First-principles data

r2SCAN gives a (010)-oriented Pd2IrMn2 surface (Cmmm) a surface energy σ of 1.6 J m⁻². HSE06 predicts that VCs4S4 (P42/nmc) has a calculated band gap of 1.9 eV. r2SCAN gives Mg2LaH7 (P41212) an enthalpy of formation of -0.4 eV per atom. r²SCAN+rVV10 gives Fr8Te3 (Pm-3m) a shear modulus of 3 GPa and a tensile modulus of 8 GPa.